Simulation summary

Formula	Symmetry	System	Theory	Remark	Surface energy per unit area [J/m²]
Co-Ni-Cu compound Co3NiCu2	P-6m2	(11-20) surface plane, slab thickness = 7.4 Å	vdW-DF2	doubtful: it includes the strain energy of another functional's geometry	1.83